First-principles data

r2SCAN gives Si-terminated fluorite CoSi2(111) with one adsorbed C atom per cell (cut with its top layer 0.77 Å above the next (Co) layer, 147 Å² surface cell) a mean Co-C bond length between added atoms and the substrate of 1.81 Å and a mean Si-C bond length between added atoms and the substrate of 1.84 Å.